First-principles data

We ran DFT (LDA) on Li2MgGeTe4 [I-4] and found that its K0 is 29 GPa.
We ran DFT-PBEsol on Mg2AgGaS4 [I-42m] and found that its K0 is 64 GPa.
We ran MACE-MPA-0 (machine-learned potential) on the rhodium palladium platinum oxide Rh3PdPt2O6 [C2/m] and found that its K0 is 147 GPa.
We ran MACE-MPA-0 (machine-learned potential) on the zirconium copper sulfide ZrCu3S4 [P-43m] and found that its K0 is 33 GPa.
When Ti3Ru4Cu [R-3m] is calculated with DFT-PBEsol, the K0 is 233 GPa.
We ran DFT-r2SCAN on CSi7 [Pmm2] and found that its K0 is 110 GPa.
When the yttrium gold phosphide YAu3P [I4mm] is calculated with DFT-PBEsol, the K0 is 129 GPa.
We ran PET-OMat-S (machine-learned potential) on MgZnGe2As4 [I-4] and found that its K0 is 54 GPa.
When the zirconium tin platinum telluride Zr2SnPtTe8 [P3m1] is calculated with rVV10, the K0 is 36 GPa.
We ran DFT-PBEsol on the titanium vanadium nitride TiVN [P4/nmm] and found that its K0 is 245 GPa.
We ran MACE-MPA-0 (machine-learned potential) on the calcium scandium selenide CaScSe2 [P4/mmm] and found that its K0 is 59 GPa.
We ran DFT-HSE06 on Ca2HgNSb [P4/mmm] and found that its K0 is 65 GPa.
We ran HSEsol+SOC on intermetallic LaRu [Pm-3m] and found that its K0 is 107 GPa.
When CsInS2 [I-4m2] is calculated with MACE-MPA-0 (machine-learned potential), the K0 is 27 GPa.
We ran PET-OMat-S (machine-learned potential) on intermetallic BaMgAu2 [R-3m] and found that its K0 is 42 GPa.
We ran DFT-PBEsol on CuAlGaS3Br [Cm] and found that its K0 is 46 GPa.
When Bi4AsPSe3S [Cm] is calculated with PET-OMAD-S (machine-learned potential), the K0 is 37 GPa.
We ran DFT-PBEsol on Al2CO [R-3m] and found that its K0 is 194 GPa.
We ran DFT-PBEsol on MgZr2Sn [P4/mmm] and found that its K0 is 94 GPa.
When CsRbThSnS4 [P2/m] is calculated with DFT-PBEsol, the K0 is 41 GPa.
When CaMgSF2 [P4mm] is calculated with DFT-PBEsol, the K0 is 73 GPa.
In experiments on Mg2GeO4 (phase not stated), the bulk modulus is 179 GPa. We ran rigid-ion Morse (force field) on Mg2GeO4 [Imma] and found that its K0 is 151 GPa.
When Au3TaSSe3 [R3m] is calculated with DFT-PBEsol, the K0 is 37 GPa.
We ran DFT-PBEsol on the tungsten vanadium silicide WVSi2 [P4mm] and found that its K0 is 224 GPa.
We ran PET-MAD-S 1.6 (machine-learned potential) on the gold cobalt telluride AuCoTe2 [P6_3/mmc] and found that its K0 is 74 GPa.
We ran DFT-HSE06 on Fe2CrCSn [P4/mmm] (remark: doubtful) and found that its K0 is 74 GPa.
We ran DFT-r2SCAN on zinc-blende GaBi and found that its K0 is 43 GPa.
We ran PET-OMAD-S (machine-learned potential) on K2CdBr3Cl [Cm] and found that its K0 is 16 GPa.
When Ta2VC2Si [I4mm] is calculated with DFT-PBEsol, the K0 is 212 GPa.
We ran MACE-MPA-0 (machine-learned potential) on TaIrRhIn [I-4m2] and found that its K0 is 241 GPa.
We ran rVV10 on VMoSe2Te2 [P-6m2] and found that its K0 is 39 GPa.
When intermetallic Ag3CuAl6 [P-3m1] is calculated with SevenNet-l3i5 (machine-learned potential), the K0 is 89 GPa.